cubic diamond (C), substitutional Co dopant, charge 0, spin 1/2, about C2v symmetry, nucleus: C with 4 C at 1.54 to 1.55 Å, 2.99 Å from the atom with the most spin, mean of 4 alike / DD-PBE0 on HSE06 geometries / A_iso(¹³C) 4.87 MHz / dipolar ¹³C hyperfine coupling constant T (A∥ = a_iso + 2T) 0.80 MHz / Voronoi atomic spin population ρ 0.004 electrons
3C-SiC (F-43m), interstitial Si, 3C polytype, charge +3, spin 1/2, about C3v symmetry, nucleus: C with 4 Si at 1.82 to 1.90 Å, 3.65 Å from the atom with the most spin, mean of 3 alike / HSE06 (remark: the cell is far too small for this state) / A_iso(¹³C) 30.5 MHz / dipolar ¹³C hyperfine coupling constant T (A∥ = a_iso + 2T) 0.06 MHz / Voronoi atomic spin population ρ 0.005 electrons / s-orbital spin population in the atom's PAW sphere 0.004 electrons / site-projected net spin of p character (PAW sphere) 0.001 electrons